| Formula | Symmetry | Method | Formation energy from the elements [eV atom⁻¹] |
|---|---|---|---|
| orthorhombic La2Ga3Ge | Pmm2 | AM05 | -0.77 |